{"compound": "monoclinic Cd1 Ge1 O4 Sn1 Zn1", "space_group": "#6", "method": "SCAN+rVV10", "remark": "doubtful: the cell and its end members may not have kept one structure", "energy of mixing ΔE_mix (reference states: CdSn2ZnO4 and CdGe2ZnO4, both in space group Pm) [meV per atom]": 29.29}